Q: What does SevenNet-l3i5 (machine-learned potential) give for CdSe₄TeZn₄ (R3m, rhombohedral) (remark: without LO-TO splitting)?
A: The highest optical phonon frequency at Γ is 209 cm^-1.

Q: What does M06-SX give for Br₂ClHK₄ (P2/m, monoclinic)?
A: The calculated band-gap energy is 4.95 eV.